3C-SiC, P–vacancy complex (P_{Si}–V_{C}), 3C polytype, charge 0, spin 1/2, about Cs symmetry, nucleus: P with 3 C at 1.86 Å, part of the defect, 3.19 Å from the atom with the most spin by PBEsol on HSE06 geometries (remark: another electronic state than HSE06's) → local spin population from Voronoi analysis 0.012 electrons